DFT results

r2SCAN+rVV10 predicts that NbTe2 (niobium telluride) (P-6m2) has a transport spin polarization of -10 %.
DFT (r2SCAN) gives CuGaS2O8 (C2/m) an average Cu Bader charge of 0.80 e, an average Ga Bader charge of 2.16 e, an average S Bader charge of 4.12 e and an average O Bader charge of -1.40 e.
DFT (r2SCAN) gives the Ca-Pd-Ag compound Ca3PdAg8 (R3m) an average Ca Bader charge of 1.38 e, an average Pd Bader charge of -0.60 e and an average Ag Bader charge of -0.44 e.
DFT (r2SCAN) predicts that the La-Ru-Ag compound La2RuAg (Amm2) has an ε_2^inter(0.5 eV) of 29, an ε_2^inter(0.75 eV) of 41, an ε_2^inter(1 eV) of 38, an ε_2^inter(1.25 eV) of 34, an ε_2^inter(1.5 eV) of 26 and an ε_2^inter(2 eV) of 19.